Simulation summary

r2SCAN meta-GGA gives CaRh2As2 (I4/mmm) an E_form of -0.8 eV per atom.
GGA-PBE predicts that V2Hf5O13 (#12) has an E_form of -3.1 eV per atom.
GGA-PBE gives Co2TbGe2 (#139) an E_form of -0.6 eV per atom.
r2SCAN meta-GGA predicts that TiRuTe (F-43m) has an E_form of -0.7 eV per atom.
r2SCAN meta-GGA predicts that TiLiSi2O6 clinopyroxene (#15) has an E_form of -3.0 eV per atom.
When CrBaO4 (Pnma) is measured, the formation enthalpy is -1446 kJ/mol (298 K). r2SCAN+U predicts that barite-type CrBaO4 has an E_form of -2.5 eV per atom.
r2SCAN+rVV10 predicts that SnHgNa2Se4 (#121) has an E_form of -0.7 eV per atom.
r2SCAN meta-GGA gives scheelite-type Mo2CeNaO8 (#82) an E_form of -2.6 eV per atom.
r2SCAN meta-GGA gives Ni2O2F (#12) an E_form of -1.4 eV per atom.
r2SCAN+rVV10 predicts that PtBiSe (#164) has an E_form of -0.2 eV per atom.
r2SCAN meta-GGA gives KGeH3 (#11) an E_form of -0.2 eV per atom.
r2SCAN meta-GGA predicts that Sr2Cu3O5 (Cmmm) has an E_form of -1.7 eV per atom.
r2SCAN+rVV10 gives Eu3(BO3)(PO4) (R3m) an E_form of -3.1 eV per atom.
GGA-PBE gives Ba2GeSe4 (#11) an E_form of -1.4 eV per atom.
r2SCAN meta-GGA predicts that KCuVS3 (Cmcm) has an E_form of -1.0 eV per atom.
GGA-PBE predicts that Zr5Ga2N3 (#166) has an E_form of -1.3 eV per atom.
In the lab, LiOH (P4/nmm) shows a formation enthalpy of -487.23 kJ/mol, or -1.6833 eV/atom (298 K). r2SCAN+rVV10 gives LiOH (P63mc) an E_form of -1.6 eV per atom.
r2SCAN meta-GGA gives LiSc2TaC2 (P63/mmc) an E_form of -0.6 eV per atom.
HSE06 hybrid DFT gives OsFeO4 (#109) an E_form of -1.3 eV per atom.
r2SCAN meta-GGA predicts that AgLi4O3 (#115) has an E_form of -1.5 eV per atom.
r2SCAN+rVV10 predicts that TlMoCl4 (P-1) has an E_form of -1.3 eV per atom.
r2SCAN+U gives Co2TeO6 (#18) (nonmagnetic calculation) an E_form of -1.1 eV per atom.
r2SCAN meta-GGA predicts that Au5Na3Si2 (#164) has an E_form of -0.2 eV per atom.
r2SCANh gives ZnLi2S2 (#156) an E_form of -1.3 eV per atom.